First-principles data

compound	symmetry	case	functional	remark	result
tetragonal Mn<sub>2</sub>Ir<sub>2</sub>Co<sub>2</sub>GaSi	P-4m2, no. 115	+0.75% biaxial strain in the (001) plane	HSE	-	density of states within about 0.2 eV of the Fermi level 0.298 states/eV per atom; spin polarisation near the Fermi level -8.87 %; largest spin moment on one atom 3.901 μB; energy relative to the unstrained cell 1.064 meV/atom; mean in-plane stress, positive in tension 1.752 GPa
Bi-IV	Cmce	-3% uniaxial strain along [010]	GGA-PBEsol	-	longest distance from Bi to its first shell of neighbours 3.750 Å; mean transverse strain 1.109 %
orthorhombic BaSr<sub>3</sub>SeTe<sub>3</sub>	Amm2, no. 38	-2% biaxial strain in the (010) plane	HSE	doubtful	electron effective mass 0.35 electron masses
tetragonal copper(II) hexafluorozirconate (CuZrF<sub>6</sub>)	I4/m, no. 87	-	r2SCAN+D3(BJ)	doubtful	hole mass (harmonic mean over directions) 2.163 m_e
trigonal Mn<sub>2</sub>Pt<sub>5</sub>Co	P3m1, no. 156	+1.5% biaxial strain in the (0001) plane	MS0	-	calculated band gap 0.00 eV
MoIrNi	P21/m	-1% biaxial strain in the (001) plane	GGA-PBEsol	-	volume 13.1 Å³ per atom
InB2N3	P63/m	-	M08-SO	-	calculated smallest direct gap 5.600 eV
gamma′-TiCo<sub>3</sub>	-	+0.8% uniaxial strain along [111]	GGA-PBEsol	doubtful	density of states within about 0.2 eV of the Fermi level 1.138 states/eV per atom; spin polarisation near the Fermi level -70.53 %
orthorhombic GaSH	Amm2, no. 38	-	HSE06+BSE	-	binding energy of the lowest direct exciton 0.666 eV; energy of the lowest bright exciton 3.359 eV; refractive index at 589 nm with excitons 2.360
Cu2MoI6	R-3	-	r2SCAN+rVV10	-	density 5.624 g/cm³; mean distance to the nearest neighbour 2.535 Å; lattice constant a 7.065 Å; lattice constant c 20.17 Å; mean distance from the I site to its 2 nearest neighbours 2.646 Å
tetragonal LaRhPtSi<sub>2</sub>	P4/nmm, no. 129	-	HSE	-	formation energy -1.29 eV per atom
orthorhombic Ag<sub>2</sub>CdSnS<sub>2</sub>Se<sub>2</sub>	Aem2, no. 39	-	LAK	doubtful: it includes the strain energy of another functional's geometry	energy relative to the Fmm2 order 96.17 meV/atom
monoclinic B<sub>4</sub>N<sub>2</sub>PBi	Cm, no. 8	-	GGA-PBEsol	-	formation energy 0.05 eV per atom
trigonal Mg<sub>8</sub>SSe<sub>7</sub>	P3m1, no. 156	-4.5% biaxial strain in the (0001) plane	evGW0@r2SCAN	-	calculated smallest direct gap 4.340 eV
orthorhombic Mg<sub>2</sub>Hf<sub>2</sub>SbAs	Cmcm, no. 63	-0.5% biaxial strain in the (001) plane	r²SCAN	-	volume 21.4 Å³ per atom
BaAu2AlSn	P4/nmm	at 2 GPa	r²SCAN	-	density of states within about 0.2 eV of the Fermi level 0.510 states/eV per atom